cubic NbIrNi₄ (space group #216) was studied in r2SCAN+rVV10, where its mean density of states in a window of roughly ±0.4 eV centred on EF equals 1.020 states/eV per atom.
Within PBEsol+SOC, a neutral Co-on-Al antisite in tetragonal Co₂CuAl₂ (space group #139) (25-atom supercell) is found to have a mean density of states in a window of roughly ±0.4 eV centred on EF of 0.814 states/eV per atom, a net spin magnetic moment per cell of 13.57 Bohr magnetons, a max. atomic spin moment ms of 1.374 Bohr magnetons and a maximum absolute site-resolved orbital moment m_orb of 0.100 Bohr magnetons.
Ti3ZnAl2 (space group P4/mmm) was studied in PBEsol, where its mean density of states in a window of roughly ±0.4 eV centred on EF equals 0.910 states/eV per atom.
Within TM, a Fe-on-Ni substitution (next to 6 Al, 2 Cu and 6 Ni) in orthorhombic Ni₆CuAl₅ (space group #71) (8.33% Fe-doped) is found to have a mean density of states in a window of roughly ±0.4 eV centred on EF of 0.537 states/eV per atom, a DOS spin polarization near EF of -2.31 %, a net spin magnetic moment per cell of 1.704 Bohr magnetons and a max. atomic spin moment ms of 1.267 Bohr magnetons.
An Ir-on-Rh substitution in tetragonal BaRh₂P₂ (space group #139) (site fraction 1/10) was studied in N12, where its mean density of states in a window of roughly ±0.4 eV centred on EF equals 0.663 states/eV per atom.
A Hf-on-Zr substitution (site 5 of 7) in monoclinic Zr₇TaC₄N₄ (space group #6) (14.3% Hf-doped) was studied in PBEsol, where its mean density of states in a window of roughly ±0.4 eV centred on EF equals 0.317 states/eV per atom.
rhombohedral Ba₆Ga₅N (space group #167) was studied in HLE17, where its mean density of states in a window of roughly ±0.4 eV centred on EF equals 0.484 states/eV per atom.
Within PBEsol, a Pb-on-Si substitution in triclinic Hf₂ZnSi (space group #2) (site fraction 1/8) is found to have a mean density of states in a window of roughly ±0.4 eV centred on EF of 0.570 states/eV per atom.